Compound & Symmetry & Case & Method & Electronic density of states near the Fermi level (within about 0.2 eV) [states/eV per atom] \\
\hline
GeBiGaTe$_{4}$ & C2/m, No. 12 & 2D sheet, 1L & vdW-DF2 & 0.413 \\
Nb$_{2}$O$_{2}$F$_{3}$ & C2/c, No. 15 & (001) surface, 13.4 Å thick & DFT-HSE06 & 0.263 \\
Pt4Pd4Bi & I4/mmm & (100) surface, 12.7 Å film & DFT-r2SCAN & 1.076 \\
La$_{4}$RhPd & P4/mcc, No. 124 & (101) surface, 9.5 Å thick & DFT-r2SCAN & 0.991 \\